Computed values

HSE06 hybrid DFT run on K4AgAu3C8 in Fmmm finished: energy of mixing from KAgC2 and KAuC2 in the P42/mmc structure = -0.336 meV/atom
HSE06 hybrid DFT run on K4Ag3AuC8 in Fmmm finished: energy of mixing from KAgC2 and KAuC2 in the P42/mmc structure = -0.334 meV/atom
DFT (PBEsol) run on K2AgAuC4 in Pmmm finished: energy of mixing from KAgC2 and KAuC2 in the P42/mmc structure = -0.526 meV/atom